crystal  symmetry  method  result
Pb₃Cd₂Se₂Te₃  #160  PET-OMat-S (machine-learned potential)  elastic constant C44 16.70 GPa; ν_VRH 0.347; aggregate compressional wave velocity VP 2.920 km/s; S-wave velocity of the polycrystalline material 1.412 km/s; elastic-constant Debye temperature TD 151.2 K
MnAgGa₂Te₄  #121  r2SCAN  elastic constant C44 19.31 GPa; maximum local spin moment 4.396 μ_B
TaCoSi  R-3m  SevenNet-l3i5 (machine-learned potential)  elastic constant C44 72.47 GPa; ν_VRH 0.359; aggregate compressional wave velocity VP 4.965 km/s; S-wave velocity of the polycrystalline material 2.326 km/s; elastic-constant Debye temperature TD 314.9 K
Cr₃Al₄  #139  PET-OMat-S (machine-learned potential)  elastic constant C44 126.5 GPa; ν_VRH 0.252; aggregate compressional wave velocity VP 7.348 km/s; S-wave velocity of the polycrystalline material 4.229 km/s; elastic-constant Debye temperature TD 586.1 K